First-principles data

When HfGeS (P4/nmm, no. 129) is calculated with PBEsol + SOC, the resistivity ρ at 300 K is 22.0 uOhm cm.
We ran DFT (r2SCAN) on VGaAl2 (I4/mmm, no. 139) and found that its resistivity ρ at 300 K is 20.0 uOhm cm.